Calculated properties

According to r2SCAN+rVV10, the reaction Y-O + NH3 → Y-NH2 + H-O of one molecule with one Y-O bond in Y2O3 (amorphous) (at one 2.33 Å bond picked for a low product, with the attacked Y bonded to 7 O, and the leaving O to 4 Y at angles of 103°, 132° and 139° to the bond, in the product) (remark: a learned potential made the glass; other bonds change too) has a Bader charge of the attacked Y of 2.22 e, a Bader charge of the leaving O of -1.43 e, a Bader charge of the molecule's N of -1.52 e and a Bader charge of the transferred H of 0.62 e.